Calculated properties

PBEsol gives the η-Mn3N2(110) surface (I4/mmm, no. 139) (film thickness 5.9 Å) (remark: not the ground state) a magnetic moment of 1.48 μB per atom. MACE-MPA-0 (machine-learned potential) gives a neutral vacant Pt site (Va_{Pt}) in Pt2 Rh1 Zn1 (Cmmm, no. 65) (supercell size: 32 atoms, reference: pure elements) a formation energy of 1.69 eV. rVV10 gives a two-dimensional structure of Bi1 Sb1 Sn1 Te4 an ionization energy of 5.12 eV. r2SCAN+D4 predicts that a neutral vacant Ga site (Va_{Ga}) (site 1 of 2) in ordered In0.2Ga0.4Al0.4P (Cm, no. 8) (supercell size: 30 atoms, reference: pure elements) (remark: doubtful: it includes the strain energy of another functional's geometry) has a formation energy of 5.25 eV. PBEsol gives the (110) surface of Zr5In3 (Fmmm) (10.2 Å film) a surface energy of 1.50 J/m². LDA predicts that YScPd4Cu2 (Cmmm) has a density of states within about 0.4 eV of the Fermi level of 0.322 states/eV per atom. HSE12s predicts that the Ba1 Pt3(10-10) surface (R-3m, no. 166) (film thickness 5.2 Å) has a work function of 3.38 eV. PET-OMAD-S (machine-learned potential) predicts that Ag5 Au1 Pt9 (Cm, no. 8) has a shear modulus (Hill average) of 56.32 GPa, a Young's modulus (Hill average) of 154.4 GPa, a highest zone-centre vibration of the computed cell of 186.3 cm⁻¹, an energy of mixing from Pt3Au2 and Pt3Ag2 in the R-3m structure of -2.770 meV/atom, a Poisson's ratio (Hill average) of 0.371 and a longitudinal speed of sound in a polycrystal of 3.933 km/s. HSE06 gives a neutral As-on-Mg antisite defect (As_{Mg}) (site 1 of 3) in As3 Cd1 Cs1 Mg3 (Pmm2, no. 25) (32 atoms per supercell) a calculated gap between filled and empty levels of 0.385 eV, a net spin moment of the cell of 1 μB and a largest spin moment on one atom of 0.287 μB. r2SCAN predicts that the Pd1 Zn2 Zr2(100) surface (P4/mbm, no. 127) (film thickness 10.0 Å) has a surface energy of 1.74 J/m². PBEsol predicts that O5 V1 Y2 (C2/c, no. 15) (remark: doubtful) has a calculated widest gap near the Fermi level of 2.965 eV. r2SCAN+SOC predicts that the (001) surface of La2IrRhB2N2 (P-4m2) (15.0 Å film) (remark: doubtful: it includes the strain energy of another functional's geometry) has a surface energy of 1.03 J/m². PBEsol gives ordered Cs0.5Rb0.5CaAs (P4mm, no. 99) a volume of 35.0 Å³ per atom. TM gives a neutral Pt-on-Ge antisite defect (Pt_{Ge}) in Ge2 Pt1 Zr6 (P31m, no. 157) (supercell size: 27 atoms, reference: pure elements) (remark: doubtful: it includes the strain energy of another functional's geometry) a formation energy of 1.06 eV. PBEsol predicts that Sb substituting for Se in LiH2SeI (Pmma) (1 in 8) (remark: doubtful: the result may have an error that comes from the set-up or the analysis) has a largest spin moment on one atom of 0.069 μB. MS-PBEl gives the Al1 Au1 Ca1 Sr1(110) surface (Amm2, no. 38) (film thickness 10.9 Å) a density of states within about 0.2 eV of the Fermi level of 0.762 states/eV per atom. PBEsol gives a neutral C vacancy (site 3 of 4) in ZrTi5C6 (P4/mmm) (48-atom cell, from the pure elements) a formation energy of 0.42 eV. r2SCAN gives Li substituting for Nb in NbIr3 (Pm-3m) (1 in 8) a density of states within about 0.4 eV of the Fermi level of 0.522 states/eV per atom. PET-OMat-S (machine-learned potential) gives Al1 Ce1 Ni1 Si3 (Cmcm, no. 63) (remark: doubtful: it relaxed to a cell whose proportions differ from the given one's by over 8%) a volume of 16.3 Å³ per atom. PET-MAD-S 1.6 (machine-learned potential) predicts that Sc3Te4 (C2/m) has a volume of 29.1 Å³ per atom. r2SCAN+D3(BJ) predicts that W2MoSe2S2Te2 (Cm) has a formation energy of -0.58 eV per atom. HSE06 gives Ti2PtGe2 (P4/mbm) a formation energy of -0.74 eV per atom. HSE06 predicts that Fe substituting for V (site 3 of 5) in V11Ru (C2/m) (1 in 22) (remark: doubtful: this method may have relaxed the cell to another structure than the given one) has a density of states within about 0.4 eV of the Fermi level of 0.816 states/eV per atom. HISS gives the Ag1 In1 Sr1(10-10) surface (P-62m, no. 189) (film thickness 13.5 Å) (remark: doubtful: it includes the strain energy of another functional's geometry) a surface energy of 0.67 J/m².